Formula & Symmetry & Functional & ΔEf [eV atom⁻¹] & observed \\
\hline
cubic SnZr6Sb & Pm-3 & r²SCAN & -0.44 & - \\
rhombohedral CsPF6 (cesium hexafluorophosphate) & R-3 & r²SCAN & -3.05 & CsPF6 (Fm-3m): formation enthalpy = -2379 kJ/mol, or -3.082 eV/atom (298 K) \\